First-principles data

[rev-vdW-DF2] a-SiO₂ (4.1 OH/nm²), band of the O-H stretch of hydrogen-bonded OH bonded to Si (the 2nd highest in wavenumber of 3 such; one mode per cell) at the reacting site before the step O-H* + O-SiMe2(NMe2)* → (O)2SiMe2* + HNMe2 (earlier: SiMe2(NMe2)2 binds at O-H and loses NMe2 as HNMe2), 1.5 nm² per periodic cell (remark: one small patch, and a learned potential made the glass): bond length averaged over the stretching bonds = 0.991 angstrom
[PBEsol] clean Si(111)-2×2 with adatoms, band of the antisymmetric Si-H stretch of SiH3 bonded to Si (one mode per cell) at the reacting site after the step Si2H6(g) → Si2H5* + H* (at an adatom and the nearest rest atom (bare Si and bare Si)), 1.5 nm² per periodic cell (remark: the product may have lower forms): bond length averaged over the stretching bonds = 1.501 angstrom